Relaxed structures from a DFT study of the ligand transfer F* + SiCl3(CH3) → Cl* + SiFCl2(CH3), which hands Cl to a top Al atom (originally bonded to 6 F) on α-AlF3(01-12) at its sixfold site

They can include metastable forms and reference structures, such as a clean host or a free molecule. Learned potentials proposed many of the starting structures, and made any amorphous part.

A slab (Al48CCl3F144H3Si), relaxed in r2SCAN+rVV10 with the first 56 atoms held:
200
Lattice="13.872 0 0 0.5614 13.8607 0 0 0 27.5" pbc="T T F"
F 6.68 0.451 6
F 13.616 0.451 6.001
F 3.353 3.916 6
F 10.285 3.914 6.001
F 6.958 7.379 6.001
F 13.898 7.383 6
F 3.633 10.847 6
F 10.57 10.849 6
F 1.965 0.369 7.363
F 8.901 0.369 7.363
F 3.991 1.794 7.396
F 10.927 1.794 7.397
F 5.574 3.834 7.363
F 12.509 3.834 7.362
F 0.663 5.26 7.395
F 7.6 5.259 7.396
F 2.246 7.3 7.363
F 9.181 7.299 7.362
F 4.272 8.725 7.396
F 11.207 8.725 7.395
F 5.854 10.765 7.363
F 12.791 10.765 7.363
F 0.944 12.19 7.396
F 7.88 12.19 7.396
Al 0.153 0.141 7.579
Al 7.089 0.141 7.579
Al 3.762 3.606 7.579
Al 10.697 3.606 7.58
Al 0.434 7.072 7.579
Al 7.37 7.071 7.579
Al 4.042 10.536 7.579
Al 10.978 10.537 7.579
Al 3.605 0.18 7.966
Al 10.541 0.18 7.967
Al 0.277 3.646 7.966
Al 7.214 3.645 7.967
Al 3.886 7.111 7.966
Al 10.822 7.111 7.965
Al 0.559 10.576 7.966
Al 7.494 10.576 7.966
F 6.93 1.913 8.076
F 13.866 1.913 8.076
F 2.002 3.298 8.083
F 8.938 3.297 8.086
F 3.603 5.378 8.076
F 10.539 5.378 8.075
F 5.611 6.763 8.085
F 12.546 6.763 8.082
F 7.211 8.843 8.075
F 14.147 8.843 8.077
F 2.283 10.227 8.084
F 9.219 10.228 8.083
F 3.883 12.308 8.076
F 10.819 12.308 8.077
F 5.891 13.693 8.084
F 12.827 13.693 8.084
F 4.138 3.34 9.424
F 11.076 3.335 9.42
F 0.817 6.799 9.418
F 7.747 6.805 9.423
F 4.424 10.269 9.421
F 1.095 13.734 9.423
F 8.027 13.737 9.424
F 11.342 10.283 9.451
F 3.29 0.606 9.614
F 10.229 0.594 9.617
F 6.898 4.069 9.615
F 13.838 4.068 9.616
F 3.574 7.535 9.615
F 10.505 7.533 9.612
F 7.198 11 9.618
F 14.122 11.002 9.614
F 5.454 0.601 10.874
F 12.395 0.595 10.871
F 0.667 2.014 10.885
F 7.599 2.018 10.884
F 2.129 4.062 10.88
F 9.063 4.063 10.878
F 4.275 5.482 10.882
F 11.212 5.475 10.863
F 5.739 7.529 10.88
F 12.676 7.519 10.867
F 0.962 8.942 10.871
F 7.887 8.946 10.886
F 2.417 10.996 10.868
F 9.354 10.994 10.933
F 4.558 12.414 10.88
F 11.493 12.405 10.921
Al 0.271 0.273 11.14
Al 7.206 0.277 11.142
Al 3.88 3.743 11.14
Al 10.816 3.74 11.135
Al 0.556 7.206 11.13
Al 7.492 7.208 11.14
Al 4.165 10.673 11.136
Al 11.106 10.665 11.203
Al 3.743 0.282 11.349
Al 10.961 7.202 11.341
Al 0.705 10.672 11.346
Al 10.679 0.276 11.351
Al 0.415 3.743 11.351
Al 7.35 3.746 11.351
Al 4.026 7.212 11.35
Al 7.636 10.677 11.359
F 3.493 2.045 11.615
F 10.428 2.044 11.605
F 5.596 3.424 11.613
F 12.534 3.421 11.611
F 7.099 5.509 11.614
F 14.042 5.507 11.614
F 2.272 6.884 11.612
F 9.206 6.878 11.609
F 3.775 8.974 11.614
F 10.715 8.953 11.622
F 12.837 10.331 11.611
F 5.878 10.351 11.604
F 7.376 12.442 11.615
F 14.326 12.435 11.618
F 2.551 13.818 11.612
F 9.483 13.822 11.612
F 6.884 0.743 12.877
F 13.834 0.738 12.88
F 3.573 4.21 12.878
F 10.514 4.213 12.87
F 7.186 7.672 12.878
F 14.116 7.677 12.863
F 3.861 11.14 12.874
F 10.848 11.083 12.952
F 4.131 0.011 13.069
F 11.089 0.03 13.06
F 0.804 3.465 13.072
F 7.733 3.473 13.071
F 4.418 6.938 13.07
F 11.35 6.89 13.054
F 1.131 10.402 13.059
F 7.991 10.406 13.079
F 9.05 0.658 14.346
F 11.495 9.023 14.343
F 2.113 0.645 14.407
F 4.26 2.147 14.413
F 11.204 2.146 14.374
F 5.724 4.097 14.432
F 12.665 4.096 14.422
F 0.952 5.604 14.387
F 7.865 5.609 14.404
F 2.403 7.564 14.407
F 9.336 7.551 14.44
F 4.548 9.075 14.408
F 6.004 11.034 14.442
F 12.991 11.045 14.356
F 8.15 12.551 14.438
Al 0.37 0.425 14.529
Al 7.309 0.423 14.524
Al 3.982 3.884 14.527
Al 10.921 3.882 14.519
Al 0.662 7.339 14.503
Al 7.59 7.345 14.527
Al 4.266 10.814 14.523
F 1.225 12.549 14.455
Al 11.253 10.771 14.672
Al 3.877 0.401 14.908
Al 10.799 0.409 14.887
Al 0.557 3.868 14.91
Al 7.493 3.864 14.913
Al 4.165 7.332 14.909
Al 11.113 7.321 14.875
Al 0.838 10.789 14.888
Al 7.778 10.792 14.92
F 5.676 0.106 15.1
F 12.609 0.109 15.103
F 0.25 2.069 15.145
F 7.189 2.065 15.139
F 2.355 3.561 15.104
F 9.291 3.567 15.079
F 3.855 5.531 15.132
F 10.801 5.525 15.132
F 5.96 7.02 15.102
F 12.917 7 15.087
F 0.529 8.981 15.117
F 7.456 8.984 15.138
F 2.64 10.485 15.099
F 9.547 10.469 15.065
F 4.128 12.462 15.124
F 11.055 12.501 15.075
F 3.572 0.815 16.49
F 0.27 4.316 16.486
F 7.216 4.292 16.496
F 10.869 7.729 16.48
F 3.86 7.756 16.489
F 11.694 10.446 16.471
F 0.556 11.142 16.499
F 7.485 11.197 16.508
Cl 10.372 0.987 16.914
H 12.642 8.006 18.038
H 13.938 9.246 18.11
Si 11.754 10.258 18.136
C 12.962 8.943 18.492
Cl 9.843 9.888 18.64
Cl 12.294 12.075 18.808
H 13.038 8.807 19.572
